Calculated properties

clean (10-10) surface of AlN, O atom (in O2; bonded to O, and to Al of the surface; one of 2 alike) of reacted H2O2 (split into O2 (on Al) and 2 × H (on N)), coverage = 1.08/nm2
functional: HSE06 ΔSCF on r2SCAN+rVV10 geometries
remark: its lab check passed, but had no case like this; other products may be lower; less sure, as electrons probably drifted into a level that the hole pulls down
E_B(O 1s) (adsorbate-free surface E_vac = 0, calibrated to one experimental line): 535.45 eV

gas-phase ligand exchange between RhCl(PF3)2 and Zn(C2H5)2 to form Rh(C2H5)(PF3)2 and Zn(C2H5)Cl
functional: PBE0-D3(BJ)//ωB97X-D3(BJ)
remark: not checked against measurements
activation enthalpy at 298 K relative to the separated reactants on the singlet surface: -70.8 kJ mol⁻¹

adsorbate-free W(110), N atom (bonded to 3 C, and to W of the surface) of intact adsorbed NMe3, coverage = 0.88/nm2
functional: r2SCAN ΔSCF on r2SCAN+rVV10 geometries
remark: not checked against measurements
core-level N 1s binding-energy shift (relative to N bonded to 3 C in gaseous NMe3, after adding the adsorbate-free surface's work function): 0.48 eV
initial-state part of the N 1s shift (relative to N bonded to 3 C in gaseous NMe3, after adding the adsorbate-free surface's work function): 3.14 eV
final-state (screening) part of the N 1s shift (relative to N bonded to 3 C in gaseous NMe3, after adding the adsorbate-free surface's work function): -2.66 eV

Ag in Fm-3m, No. 225, structure optimized with r2SCAN
functional: HSE06 + Boltzmann transport with a constant mean free path
remark: not checked against measurements
transverse Lorentz-force magnetoresistance Δρ/ρ (mean over three axes, B × MFP = 100 T nm): 0.041 %
transverse Lorentz-force magnetoresistance Δρ/ρ (mean over three axes, B × MFP = 1000 T nm): 2.2 %
orbital Δρ_∥/ρ_0 averaged over three axes at Bℓ = 100 T·nm: 0.082 %
orbital Δρ_∥/ρ_0 averaged over three axes at Bℓ = 1000 T·nm: 4.3 %

bare Ru(0001), band of the Ru-B stretch of B bonded to two Cl and three Ru (mixed with the skeletal bend at B bonded to two Cl and three Ru; one mode per cell) at the reacting site after the step BCl3 → BCl2* + Cl*, 1.0 nm² cell
functional: rev-vdW-DF2
remark: the product may have lower forms
average length of the bonds undergoing the stretching vibration: 2.198 angstrom

neutral Rb atom interacting with a neutral W atom in vacuum, zero of energy at infinitely separated atoms, lowest electronic state obtained
functional: scalar-relativistic r2SCAN
remark: not checked against measurements; lacks spin-orbit coupling, which matters here
two-body interaction energy at 1.1 Å separation: 146.3 eV
two-body interaction energy at 1.2 Å separation: 96.00 eV
two-body interaction energy at 1.3 Å separation: 63.63 eV
two-body interaction energy at 1.4 Å separation: 42.51 eV
two-body interaction energy at 1.5 Å separation: 28.63 eV
two-body interaction energy at 1.6 Å separation: 19.45 eV

gas-phase reaction Ta(NtBu)(NEt2)3 → Ta(NtBu)(NEt2)2 + NEt2
functional: a collision-limit estimate on PBE0-D3(BJ)
remark: not checked against measurements
log10(k∞,max/s⁻¹) at 200 °C: -19.5
log10(k∞,max/s⁻¹) at 300 °C: -12.4
log10(k∞,max/s⁻¹) at 400 °C: -7.5

the aqueous cleavage of the Si-O bond of Si(CH2NH2)(OH)2-OSiH3 (a cluster model of a low-k film or a silane's monolayer) by HF2⁻, 3 further explicit waters, etchant at 1 mol/L, associative path
functional: ωB97M-V/C-PCM//B3LYP-D4
remark: this method missed its lab check
relative Gibbs energy of the pre-reactive complex (25 °C, separated reactants as zero): -53.0 kJ mol⁻¹
G(TS1) − G(separated reactants) for Si–F formation at 25 °C: -30.5 kJ mol⁻¹
ΔG(INT) vs. separated reactants (adduct, 25 °C): -49.0 kJ mol⁻¹
relative free energy of TS2 at 25 °C (Si-O cleavage, separated reactants taken as zero): -9.8 kJ mol⁻¹
Gibbs energy ΔG of the post-reactive complex relative to the reactants at infinite separation (25 °C): -34.9 kJ mol⁻¹